Calculations on the model's 3 Hf atoms bonded to five O in the amorphous HfO2 in a stack of amorphous HfO2 layer between (001)-oriented Ti3AlC electrodes with PBEsol on r2SCAN geometries (remark: atoms' shifts narrowly missed their lab check; one small model of the interface; the stack's own moments are left out; the shift's zero is unsure by a few tenths of an eV; the frozen core made Hf's shifts 21% too large in test molecules) yield an average initial-state Hf 4f chemical shift referenced to the mean peak position in amorphous HfO2 between 3 and 5.5 Å from the metal of -0.02 eV, a minimum initial-state Hf 4f core-level shift relative to the mean line in amorphous HfO2 3 to 5.5 Å from the metal of -0.14 eV and an upper end of the range of initial-state Hf 4f XPS shifts relative to the mean line 3 to 5.5 Å away from the metal in amorphous HfO2 of 0.14 eV.
With PBEsol on r2SCAN geometries, we obtain for the model's 2 Hf atoms bonded to five O in the amorphous HfO2 in a stack of a-HfO2 between two TiN(001) contacts (5.2 extra O/nm²) (remark: atoms' shifts narrowly missed their lab check; one small model of the interface; the stack has a lower, rebuilt form; the shift's zero is unsure by a few tenths of an eV; the frozen core made Hf's shifts 21% too large in test molecules) an average initial-state Hf 4f chemical shift referenced to the mean peak position in amorphous HfO2 between 3 and 5.5 Å from the metal of -0.02 eV, a minimum initial-state Hf 4f core-level shift relative to the mean line in amorphous HfO2 3 to 5.5 Å from the metal of -0.08 eV and an upper end of the range of initial-state Hf 4f XPS shifts relative to the mean line 3 to 5.5 Å away from the metal in amorphous HfO2 of 0.04 eV.
With PBEsol on HSE06 geometries, we obtain for the model's 19 Hf atoms bonded to six O in the amorphous HfO2 in a stack of HfO2/GaAs(110) interface (remark: atoms' shifts narrowly missed their lab check; one small model of the interface; the frozen core made Hf's shifts 21% too large in test molecules) a mean initial-state Hf 4f BE shift vs. the mean line inside the a-HfO2 of 0.01 eV, a lowest initial-state Hf 4f BE shift with respect to the average line position inside the a-HfO2 of -0.33 eV and a maximum Hf 4f binding-energy shift in the initial-state approximation, referenced to the mean in the amorphous HfO2 interior of 0.72 eV.
With PBEsol on HSE06 geometries, we obtain for the model's 15 Hf atoms bonded to seven O in the amorphous HfO2 in a stack of HfO2 on InAs(001) with In termination (remark: atoms' shifts narrowly missed their lab check; one small model of the interface; the frozen core made Hf's shifts 21% too large in test molecules) a mean initial-state Hf 4f BE shift vs. the mean line inside the a-HfO2 of 0.03 eV, a lowest initial-state Hf 4f BE shift with respect to the average line position inside the a-HfO2 of -0.55 eV and a maximum Hf 4f binding-energy shift in the initial-state approximation, referenced to the mean in the amorphous HfO2 interior of 0.63 eV.